We ran ωB97M-V/SMD//B3LYP-D4 on the intermediate in the aqueous oxidation of the Si-Ge bond of SiH₂(GeH₃)-GeH₃ (a cluster model of SiGe) by HO₂⁻ (2 further explicit waters, etchant at 1 mol/L, multistep oxidation; at this point: adduct) and found that its Si(central)–Ge(leaving) Wiberg index is 0.70, its net atomic charge of the silicon centre from intrinsic atomic orbitals is 0.61 e, its q_IAO(leaving Ge) is -0.03 e and its Si–O Wiberg index for the newly created bond is 0.42.

When the first intermediate in the aqueous oxidation of the Si-Ge bond of Si(GeH3)(OH)F-GeH3 (a cluster model of SiGe) by HO2⁻ (3 further explicit waters, etchant at 1 mol/L, multistep oxidation; at this point: adduct) is calculated with ωB97M-V/SMD//B3LYP-D4, the Si(central)–Ge(leaving) Wiberg index is 0.84, the net atomic charge of the silicon centre from intrinsic atomic orbitals is 1.31 e and the q_IAO(leaving Ge) is 0.09 e.

We ran ωB97M-V/SMD//B3LYP-D4 on TS2 of the aqueous SiH₂(OH)-GeH₃ + HF + H₃O⁺ reaction (Si–Ge cleavage, cluster model of SiGe) (3 further explicit waters, etchant at 1 mol/L, its parts already together, associative path; at this point: Si-Ge breaks and 2 H transfers) and found that its Si(central)–Ge(leaving) Wiberg index is 0.25, its net atomic charge of the silicon centre from intrinsic atomic orbitals is 1.36 e and its q_IAO(leaving Ge) is -0.34 e.

We ran ωB97M-V/SMD//B3LYP-D4 on the intermediate in the aqueous oxidation of the Si-Ge bond of SiH(OH)2-GeH3 (a cluster model of SiGe) by H2O2 with NH3 (3 further explicit waters, etchant at 1 mol/L, its parts already together, multistep oxidation; at this point: adduct) and found that its Si(central)–Ge(leaving) Wiberg index is 0.83, its net atomic charge of the silicon centre from intrinsic atomic orbitals is 1.28 e and its q_IAO(leaving Ge) is 0.10 e.

When transition state 1 of the reaction in which water, aided by NH₃, splits the Si–Ge bond of the SiGe cluster model SiH₂(OH)-GeH₃ in aqueous solution (3 further explicit waters, etchant at 1 mol/L, associative path; at this point: Si-O forms and H transfer) is calculated with ωB97M-V/SMD//B3LYP-D4, the Si(central)–Ge(leaving) Wiberg index is 0.93, the net atomic charge of the silicon centre from intrinsic atomic orbitals is 0.91 e, the q_IAO(leaving Ge) is 0.13 e and the WBI of the forming Si–O bond is 0.35.

When the second intermediate in the aqueous cleavage of the Si-Ge bond of SiH2-Ge on an edge of a ten-atom cage cut from silicon and capped with H, as on a (100) face, with Si elsewhere (a cluster model of SiGe) by F⁻ (3 further explicit waters, etchant at 1 mol/L, associative path; at this point: with the bond broken and a new group on the center) is calculated with ωB97M-V/SMD//B3LYP-D4, the Si(central)–Ge(leaving) Wiberg index is 0.07, the net atomic charge of the silicon centre from intrinsic atomic orbitals is 0.88 e, the q_IAO(leaving Ge) is -0.42 e and the Si–F Wiberg index for the newly created bond is 0.55.

We ran ωB97M-V/SMD//B3LYP-D4 on the second activated complex formed as water breaks the Si–Ge bond of Si(GeH₃)(OH)₂-GeH₃ (a cluster mimicking SiGe) in an aqueous medium (2 further explicit waters, in pure water, associative path; at this point: Si-Ge breaks) and found that its Si(central)–Ge(leaving) Wiberg index is 0.16, its net atomic charge of the silicon centre from intrinsic atomic orbitals is 1.50 e and its q_IAO(leaving Ge) is -0.38 e.

When the second transition state in the aqueous cleavage of the Si-Ge bond of Si(GeH3)3-GeH3 (a cluster model of SiGe) by F⁻ with NH4⁺ (3 further explicit waters, etchant at 1 mol/L, its parts already together, associative path; at this point: Si-Ge breaks) is calculated with ωB97M-V/SMD//B3LYP-D4, the Si(central)–Ge(leaving) Wiberg index is 0.05, the net atomic charge of the silicon centre from intrinsic atomic orbitals is 0.64 e and the q_IAO(leaving Ge) is -0.39 e.

When the first intermediate in the aqueous cleavage of the Si-Ge bond of SiH2(GeH3)-GeH3 (a cluster model of SiGe) by F⁻ with NH4⁺ (3 further explicit waters, etchant at 1 mol/L, its parts already together, associative path; at this point: adduct) is calculated with ωB97M-V/SMD//B3LYP-D4, the Si(central)–Ge(leaving) Wiberg index is 0.75, the net atomic charge of the silicon centre from intrinsic atomic orbitals is 0.61 e, the q_IAO(leaving Ge) is -0.01 e and the Si–F Wiberg index for the newly created bond is 0.32.

When the second activated complex formed as water breaks the Si–Ge bond of Si(GeH₃)(OH)F-GeH₃ (a cluster mimicking SiGe) in an aqueous medium (3 further explicit waters, in pure water, associative path; at this point: Si-Ge breaks) is calculated with ωB97M-V/SMD//B3LYP-D4, the Si(central)–Ge(leaving) Wiberg index is 0.32, the net atomic charge of the silicon centre from intrinsic atomic orbitals is 1.48 e and the q_IAO(leaving Ge) is -0.28 e.